## Ta2NbSi6 [C222], (001) surface, 13.2 Å film
r²SCAN results
remark: doubtful: it includes the strain energy of another functional's geometry
surface energy: 2.6 J/m²

## ZrTiN2 [P-6m2], (11-20) surface, 9.1 Å film
LDA results
remark: doubtful: it includes the strain energy of another functional's geometry
surface energy: 2.9 J/m²

## AgInTe2 [R-3m], (11-20) surface, 8.4 Å film
optB88-vdW results
remark: doubtful: it includes the strain energy of another functional's geometry
surface energy: 0.4 J/m²

## orthorhombic TaNbO₅ [#31], (100) face, 3.8 Å slab
PBEsol results
remark: doubtful: it includes the strain energy of another functional's geometry
surface energy: 0.6 J/m²

## cubic TiCo [#221], (110) face, 10.4 Å slab
r²SCAN results
remark: doubtful: it includes the strain energy of another functional's geometry
surface energy: 2.2 J/m²

## YAlO3 [R-3c], (11-20) surface, 8.0 Å film
SevenNet-l3i5 (machine-learned potential) results
surface energy: 1.2 J/m²

## TaSiAs [P4/nmm], (100) surface, 8.7 Å film
r²SCAN results
surface energy: 2.0 J/m²

## GaP, (110) face, 9.6 Å slab
PBE+D3 results
remark: doubtful: it includes the strain energy of another functional's geometry
surface energy: 1.0 J/m²
experiment: surface energy 1.9 J/m² (zinc-blende, (110) face)

## tetragonal ScGaAl₂P₄ [#123], (110) face, 10.3 Å slab
WC results
remark: doubtful: it includes the strain energy of another functional's geometry
surface energy: 0.6 J/m²

## orthorhombic Ba₅P₄ [#62], (001) face, 8.4 Å slab
PBEsol results
surface energy: 0.4 J/m²

## HfMoN2 [P-6m2], (11-20) surface, 4.4 Å film
PET-OMat-S (machine-learned potential) results
surface energy: 1.8 J/m²

## Pd, (111) face, 11.4 Å slab
PBE results
surface energy: 1.3 J/m²
experiment: Pd (fcc, Fm-3m): mean surface energy 2.1 J/m²

## rhombohedral Li₂CdSnGe₂ [#160], (112̄0) face, 4.5 Å slab
PET-OMAD-S (machine-learned potential) results
surface energy: 0.6 J/m²

## tetragonal Hf₅C₂N₃ [#139], (110) face, 6.8 Å slab
PET-MAD-S 1.6 (machine-learned potential) results
surface energy: 1.7 J/m²

## Cu2TlTe2 [I4/mmm], (100) surface, 7.8 Å film
r²SCAN results
surface energy: 0.3 J/m²

## GaSb, (110) face, 11.0 Å slab
PBE+D3(BJ) results
remark: doubtful: it includes the strain energy of another functional's geometry
surface energy: 0.7 J/m²

## GaAlAsSb [R3m], (11-20) surface, 10.5 Å film
PBEsol+D3(BJ) results
remark: doubtful: it includes the strain energy of another functional's geometry
surface energy: 0.8 J/m²

## rhombohedral NaCrSe₂ [#166], (112̄0) face, 3.7 Å slab
PBE results
remark: doubtful: it includes the strain energy of another functional's geometry
surface energy: 0.4 J/m²

## InN [F-43m], (110) surface, 7.1 Å film
PET-OMAD-S (machine-learned potential) results
surface energy: 1.4 J/m²

## orthorhombic LaSO [#64], (110) face, 5.4 Å slab
revTPSS results
remark: doubtful: it includes the strain energy of another functional's geometry
surface energy: 0.9 J/m²

## AgPb [Pm-3m], (110) surface, 7.8 Å film
WC results
remark: doubtful: it includes the strain energy of another functional's geometry
surface energy: 0.6 J/m²

## monoclinic ordered Ga₀.₅Al₀.₅BN₂ [#8], (010) face, 7.1 Å slab
SCAN results
remark: doubtful: it includes the strain energy of another functional's geometry
surface energy: 1.3 J/m²

## orthorhombic Hf₃AlN [#63], (110) face, 9.5 Å slab
MACE-MPA-0 (machine-learned potential) results
surface energy: 2.0 J/m²

## tetragonal NiCu₂ [#139], (001) face, 15.8 Å slab
PBEsol results
surface energy: 1.8 J/m²